Computed values

dissociative electron ionisation of an isolated YCl3(NH3) molecule giving neutral YCl2(NH3), Cl⁺ and 2 outgoing electrons / B2GP-PLYP-D3(BJ)//ωB97X-D3(BJ) (remark: not checked against measurements) / thermochemical threshold Eth(0 K) 18.59 eV
gas-phase ion-pair formation e⁻ + SH(OMe) → SH⁻ + OCH3⁺ (rearranged) + e⁻ / CCSD(T)//ωB97X-D3(BJ) (remark: not checked against measurements) / thermochemical threshold Eth(0 K) 7.43 eV
ionizing electron–IrI(CO)2 collision producing IrI(CO) + CO⁺ + 2e in the gas phase / ωB97M-V//ωB97X-D3(BJ) (remark: not checked against measurements; includes a large, rough spin-orbit shift; a ground state's spin is unsure) / thermochemical threshold Eth(0 K) 16.41 eV
electron-impact cracking of WO2H gas to W(O)H⁺ + O + 2e⁻ / B2GP-PLYP-D3(BJ)//ωB97X-D3(BJ) (remark: not checked against measurements) / thermochemical threshold Eth(0 K) 15.32 eV
gas-phase ion-pair dissociation e⁻ + AlH3(NH3) → AlH2(NH3)⁺ + H⁻ + e⁻ / ωB97M-V//ωB97X-D3(BJ) (remark: not checked against measurements) / thermochemical threshold Eth(0 K) 8.44 eV
the gas-phase dissociative ionization e⁻ + Ru(MeCp)(dmpd) → Ru(MeCp)⁺ + dmpd + 2 e⁻, dmpd: 2,4-dimethylpentadienyl / B2GP-PLYP-D3(BJ)//ωB97X-D3(BJ) (remark: not checked against measurements; spin-contaminated) / thermochemical threshold Eth(0 K) 11.11 eV
non-resonant production of the Ni⁺/F⁻ ion pair by electron impact on gaseous NiF / B2GP-PLYP-D3(BJ)//ωB97X-D3(BJ) (remark: not checked against measurements) / thermochemical threshold Eth(0 K) 8.62 eV
the gas-phase dissociative ionization e⁻ + AlMe(nBu) → AlMe + nBu⁺ (rearranged) + 2 e⁻ / r2SCAN-D4//ωB97X-D3(BJ) (remark: not checked against measurements) / thermochemical threshold Eth(0 K) 8.89 eV
gas-phase dissociative electron attachment e⁻ + Si(NH2)(NMe2) → Si(NH2) + NMe2⁻ / PBE0-D3(BJ)//ωB97X-D3(BJ) (remark: not checked against measurements) / thermochemical threshold Eth(0 K) 3.19 eV
gas-phase ion-pair formation e⁻ + ZnMe(O2CH) → Zn(O2CH)⁻ (rearranged) + CH3⁺ + e⁻ / PBE0-D3(BJ)//ωB97X-D3(BJ) (remark: not checked against measurements) / thermochemical threshold Eth(0 K) 11.12 eV
gas-phase dissociative electron attachment e⁻ + NEt → C2H5⁻ + N, parent molecule: ethylnitrene / B2GP-PLYP-D3(BJ)//ωB97X-D3(BJ) (remark: not checked against measurements) / thermochemical threshold Eth(0 K) 3.37 eV
gas-phase DEA reaction SiBrI + e⁻ → SiI⁻ + Br / B2GP-PLYP-D3(BJ)//ωB97X-D3(BJ) (remark: not checked against measurements) / thermochemical threshold Eth(0 K) 2.13 eV
gas-phase ion-pair dissociation e⁻ + POF2 → POF⁺ + F⁻ + e⁻ / ωB97M-V//ωB97X-D3(BJ) (remark: not checked against measurements) / thermochemical threshold Eth(0 K) 11.69 eV
dissociative electron capture by Co(OAc)2 in the gas phase giving Co(OAc) + OAc⁻ / r2SCAN-D4//ωB97X-D3(BJ) (remark: not checked against measurements) / thermochemical threshold Eth(0 K) 1.72 eV
the gas-phase dissociative ionization e⁻ + NbF2Cl2 → NbFCl2⁺ + F + 2 e⁻ / PBE0-D3(BJ)//ωB97X-D3(BJ) (remark: not checked against measurements) / thermochemical threshold Eth(0 K) 13.67 eV
electron-impact cracking of CF3CF2CH3 gas to CH3CF2CF2⁺ + F + 2e⁻, parent molecule: 1,1,1,2,2-pentafluoropropane / CCSD(T)//ωB97X-D3(BJ) / thermochemical threshold Eth(0 K) 13.98 eV
the gas-phase dissociative electron attachment e⁻ + MnCp2 → MnCp + Cp⁻ / B2GP-PLYP-D3(BJ)//ωB97X-D3(BJ) (remark: not checked against measurements; a ground state's spin is unsure) / thermochemical threshold Eth(0 K) 0.95 eV
dissociative electron capture by Sb(CF3)2 in the gas phase giving Sb(CF3) + CF3⁻ / B2GP-PLYP-D3(BJ)//ωB97X-D3(BJ) (remark: not checked against measurements) / thermochemical threshold Eth(0 K) 0.44 eV
gas-phase dissociative ionization e⁻ + 1,3-C4F6 → C2F3⁺ + C2F3 + 2 e⁻, parent molecule: hexafluoro-1,3-butadiene / B2GP-PLYP-D3(BJ)//ωB97X-D3(BJ) (remark: this method's mean absolute error is over its lab check's limit; a ground state's spin is unsure) / thermochemical threshold Eth(0 K) 15.39 eV
gas-phase dissociative electron attachment e⁻ + phenol → Ph + OH⁻ / r2SCAN-D4//ωB97X-D3(BJ) (remark: not checked against measurements) / thermochemical threshold Eth(0 K) 2.92 eV
gas-phase ion-pair dissociation e⁻ + SnF3 → SnF2⁺ + F⁻ + e⁻ / PBE0-D3(BJ)//ωB97X-D3(BJ) (remark: not checked against measurements) / thermochemical threshold Eth(0 K) 10.29 eV
gas-phase dissociative ionization e⁻ + InMeCl2 → InCl2⁺ + CH3 + 2 e⁻ / ωB97M-V//ωB97X-D3(BJ) (remark: not checked against measurements) / thermochemical threshold Eth(0 K) 10.80 eV
gas-phase dissociative attachment (e + InF3(CO) → CO + InF3⁻) / PBE0-D3(BJ)//ωB97X-D3(BJ) (remark: not checked against measurements) / thermochemical threshold Eth(0 K) -2.01 eV
gas-phase DEA reaction C5F12 + e⁻ → CF3CF2CFCF2CF3⁻ + F, parent molecule: perfluoropentane / ωB97M-V//ωB97X-D3(BJ) (remark: not checked against measurements) / thermochemical threshold Eth(0 K) 2.07 eV